First-principles data

Q: What does HSE06 give for BaBiFMn(101) (P4/nmm, No. 129) (Ba-terminated, with MnF beneath, from the bulk band edges)?
A: The electron affinity is 1.44 eV.

Task: estimate the r2SCAN+rVV10 result for C14H8N2O6U(101) (P-1, No. 2) (terminated by half a layer of O2H2, with 2 H beneath).
Answer: out-of-plane displacement of outer oxygen atoms (positive away from the slab centre) -0.60 Å and out-of-plane displacement of outer hydrogen atoms (positive away from the slab centre) 0.11 Å